Computed values

r²SCAN predicts that MgScZr3N5 (space group Cmmm, no. 65) has a formation energy of -1.86 eV per atom.
HSE predicts that Sr2LaAlO5 (space group C2) has a formation energy of -3.11 eV per atom.
r2SCANh gives ZnAl31As31Po (space group R3m, no. 160) a formation energy of -0.63 eV per atom.
r²SCAN gives YHfNbO6 (space group P2/c, no. 13) a formation energy of -3.54 eV per atom.
r2SCAN+U gives MnVO2 (space group R-3m, no. 166) a formation energy of -2.05 eV per atom.
r2SCANh gives CuCdGeO4 (space group P4122, no. 91) a formation energy of -1.36 eV per atom.
HSE gives In2Si2O7 (space group P21/c) a formation energy of -2.35 eV per atom.
r²SCAN predicts that Pb2ScHf6N6 (space group R-3m, no. 166) has a formation energy of -1.56 eV per atom.
HSE predicts that gallium orthotantalate (GaTaO4) (space group C2/m, no. 12) has a formation energy of -2.54 eV per atom.
r²SCAN gives Nb2Ag2Hg7Pb5S4 (space group Pm, no. 6) a formation energy of -0.35 eV per atom.
r²SCAN predicts that TiV2Tc2Co (space group P-3m1, no. 164) has a formation energy of -0.40 eV per atom.
r²SCAN predicts that CeNi4Si (space group Cmmm, no. 65) has a formation energy of -0.56 eV per atom.
r2SCAN+rVV10 gives Na2CuIn3Hf3S12 (space group P-1) a formation energy of -1.29 eV per atom.
r²SCAN predicts that orthorhombic lutetium tungstate has a formation energy of -2.83 eV per atom.
r²SCAN predicts that Pt3Ga2Si4 (space group Imm2, no. 44) has a formation energy of -0.54 eV per atom.
r2SCAN+rVV10 gives As2S9 (space group R32) a formation energy of 0.00 eV per atom.